Compound  Symmetry  Case  lab value  Method  Remark  Surface energy [J/m2]
NaSbSeTe  No. 160  (11-20) face, film 4.2 angstroms in thickness  -  PBE+D3(BJ)  doubtful: it includes the strain energy of another functional's geometry  0.4
MoPt2-type VPt$_{2}$  -  (001) face, film 12.6 angstroms in thickness  -  PET-MAD-S 1.6 (machine-learned potential)  -  2.2
rutile titania  -  (100) face, film 4.6 angstroms in thickness  TiO2 (rutile, P42/mnm): mean surface energy = 2.2 J/m² (surface enthalpy)  DFT (LDA)  doubtful: it includes the strain energy of another functional's geometry  1.1
MgZnO$_{2}$  No. 156  (11-20) face, film 4.9 angstroms in thickness  -  SevenNet-0 (machine-learned potential)  -  1.2
SnGeO4  Cmmm  (100) surface, 9.7 Å film  -  SevenNet-l3i5 (machine-learned potential)  -  1.0
keatite (silicon dioxide)  -  (001) face, film 9.1 angstroms in thickness  SiO2 (phase not stated): mean surface energy = 0.2577 J/m² (powder, filler surface in air, sum of dispersion and polar components, gravimetric wetting measurement)  DFT (PBEsol)  -  2.0
FeAsCl  No. 31  (010) face, film 17.2 angstroms in thickness  -  PET-MAD-S 1.6 (machine-learned potential)  -  1.8
GeSiN2O  P21  (001) surface, 14.4 Å film  -  revPBE  doubtful: it includes the strain energy of another functional's geometry  1.4
YSc4N5  I4/mmm  (110) surface, 6.9 Å film  -  PET-OMAD-S (machine-learned potential)  -  1.2
Re$_{2}$C  No. 194  (10-10) face, film 7.4 angstroms in thickness  -  DFT (r2SCAN)  -  3.8
Nb  Im-3m  (111) surface, 7.6 Å film  Nb (Im-3m): mean surface energy = 2.21 J/m² (at melting point, in vacuum, zero creep)  rev-vdW-DF2  doubtful: it includes the strain energy of another functional's geometry  2.7
LaYO3  P3m1  (11-20) surface, 7.6 Å film  -  vdW-DF-cx  doubtful: it includes the strain energy of another functional's geometry  1.3
pyrite-type palladium diselenide  -  (100) face, film 9.5 angstroms in thickness  -  DFT (PBEsol)  -  0.3
AgCuS  Cmcm  (010) surface, 10.1 Å film  -  PET-MAD-S 1.6 (machine-learned potential)  -  0.4
ScInAl$_{2}$O$_{6}$  No. 164  (10-10) face, film 5.6 angstroms in thickness  -  DFT (PBEsol)  -  1.0
copper disulphide  No. 205  (001) face, film 8.6 angstroms in thickness  -  DFT (LDA)  -  0.4
InAl$_{3}$As$_{4}$  No. 8  (010) face, film 6.1 angstroms in thickness  -  DFT (r2SCAN)  doubtful: it includes the strain energy of another functional's geometry  0.7
YAl4N5  C2/m  (100) surface, 4.3 Å film  -  DFT (LDA)  doubtful: it includes the strain energy of another functional's geometry  3.4
RhCo  No. 38  (010) face, film 3.7 angstroms in thickness  -  MACE-MPA-0 (machine-learned potential)  -  2.2
ZnBi  No. 61  (001) face, film 4.1 angstroms in thickness  -  DFT (LDA)  -  0.4
ferroelectric lithium metatantalate  No. 161  (11-20) face, film 7.8 angstroms in thickness  -  DFT (r2SCAN)  -  1.5
GaAlN2  P4/mmm  (110) surface, 4.1 Å film  -  PBE+D3(BJ)  doubtful: it includes the strain energy of another functional's geometry  1.7
ZrNiGe$_{2}$  No. 31  (100) face, film 7.8 angstroms in thickness  -  DFT (PBEsol)  -  1.4
L11 NiCu  -  (10-10) face, film 5.0 angstroms in thickness  -  DFT (PBEsol)  -  2.4
TaNbN$_{2}$  No. 44  (100) face, film 5.8 angstroms in thickness  -  DFT (LDA)  -  3.5
B2 CoFe  Pm-3m  (110) surface, 10.0 Å film  -  MEAM (force field)  -  2.5
YGe$_{3}$  No. 63  (001) face, film 9.7 angstroms in thickness  -  r2SCAN+SOC  doubtful: it includes the strain energy of another functional's geometry  1.0
WC-type molybdenum monocarbide  -  (11-20) face, film 7.3 angstroms in thickness  -  PET-MAD-S 1.6 (machine-learned potential)  -  3.5
gold  -  (001) face, film 4.1 angstroms in thickness  Au (Fm-3m): mean surface energy = 1.39 J/m² (at melting point)  LDA (VWN)  doubtful: it includes the strain energy of another functional's geometry  1.4
ScIn2AlN4  Cm  (010) surface, 3.4 Å film  -  DFT (PBE)  doubtful: it includes the strain energy of another functional's geometry  1.2
CsAg$_{3}$S$_{2}$  No. 12  (100) face, film 14.6 angstroms in thickness  -  DFT (PBEsol)  -  0.5
KYS$_{2}$  No. 166  (11-20) face, film 6.1 angstroms in thickness  -  DFT (r2SCAN)  -  0.9